DFT results

crystal; case; theory; sum of Fe atomic spin populations [electrons]; sum of Ga atomic spin populations [electrons]; sum of Mg atomic spin populations [electrons]; sum of O atomic spin populations [electrons]
β-gallium oxide; nearest-neighbor Fe_Ga–Mg_Ga pair, charge 0, spin 2, on the Ga site with 6 O at a mean 2.00 Å and the Ga site with 6 O at a mean 2.00 Å, about C1 symmetry; DFT-HSE06; 3.63; 0.04; 0.00; 0.33